Calculated properties

The (0 0 1) face of HfIn$_{6}$Ti$_{5}$ (space group Immm, orthorhombic) (thickness t = 19.0 Å) was studied in r²SCAN, where its density of states within about 0.2 eV of the Fermi energy equals 0.862 states/eV per atom.
The (1 0 1) face of Hf$_{4}$NiSn (space group P4/mcc, tetragonal) (thickness t = 8.4 Å) was studied in HSE06, where its density of states within about 0.2 eV of the Fermi energy equals 0.754 states/eV per atom.
Within PBEsol, FeMnSi$_{2}$Y (space group I$\bar{4}$m2, tetragonal) is found to have a density of states within about 0.2 eV of the Fermi energy of 0.473 states/eV per atom, a spin polarisation near the Fermi level of -12.84 %, a Voigt–Reuss–Hill shear modulus of 82.64 GPa, a Hill-averaged Young's modulus of 209.6 GPa, an elastic modulus C$_{11}$ of 239.9 GPa and an elastic modulus C$_{12}$ of 110.2 GPa.
The (1 1 0) face of Heusler AlHfPd$_{2}$ (thickness t = 6.7 Å) was studied in PBEsol, where its density of states within about 0.2 eV of the Fermi energy equals 0.456 states/eV per atom.
Within HSE06, the (101) surface of MoCo3Al2 (space group P4/mmm) (13.1 Å film) is found to have a density of states within about 0.2 eV of the Fermi energy of 0.202 states/eV per atom.
The (1 1 0) face of Cd$_{2}$Sr (space group Imma, orthorhombic) (thickness t = 4.3 Å) was studied in r²SCAN (remark: doubtful), where its density of states within about 0.2 eV of the Fermi energy equals 0.496 states/eV per atom.
Within r²SCAN, the (110) surface of YSc2Cu (space group Cmcm) (4.2 Å film) is found to have a density of states within about 0.2 eV of the Fermi energy of 1.521 states/eV per atom.
The (10$\bar{1}$0) face of Ge$_{2}$Ni$_{6}$Si (space group P$\bar{6}$2m, hexagonal) (thickness t = 5.6 Å) was studied in HSE06, where its density of states within about 0.2 eV of the Fermi energy equals 0.266 states/eV per atom.
Within r2SCAN+rVV10, the (010) surface of Sc3RhCo2Ge3 (space group Amm2) (16.6 Å film) is found to have a density of states within about 0.2 eV of the Fermi energy of 0.649 states/eV per atom.
Within r2SCAN+SOC, the (11-20) surface of Hf2ZnN (space group R-3m) (9.6 Å film) is found to have a density of states within about 0.2 eV of the Fermi energy of 0.458 states/eV per atom.
The (11$\bar{2}$0) face of C$_{2}$Nb$_{2}$Ta (space group R$\bar{3}$m, rhombohedral) (thickness t = 4.7 Å) was studied in r²SCAN, where its density of states within about 0.2 eV of the Fermi energy equals 0.714 states/eV per atom.
Within r²SCAN, the (11-20) surface of FePt2 (space group P63/mmc) (8.6 Å film) is found to have a density of states within about 0.2 eV of the Fermi energy of 0.695 states/eV per atom and a maximum spin magnetic moment on a single atom of 3.523 μB.
Within PBEsol, the (010) surface of Ti6RuCu5 (space group Cmm2) (19.6 Å film) is found to have a density of states within about 0.2 eV of the Fermi energy of 0.800 states/eV per atom.
Within HSE12s, the (1 1 0) face of CaMgY$_{2}$ (space group P4/mmm, tetragonal) (thickness t = 7.9 Å) is found to have a density of states within about 0.2 eV of the Fermi energy of 0.997 states/eV per atom.
Within r²SCAN, the (1 0 1) face of AsNb$_{4}$Ni (space group P4/mcc, tetragonal) (thickness t = 5.8 Å) is found to have a density of states within about 0.2 eV of the Fermi energy of 1.033 states/eV per atom.
Within r²SCAN, the (11$\bar{2}$0) face of N$_{2}$ScZr (space group R$\bar{3}$m, rhombohedral) (thickness t = 11.2 Å) (remark: doubtful) is found to have a density of states within about 0.2 eV of the Fermi energy of 0.318 states/eV per atom.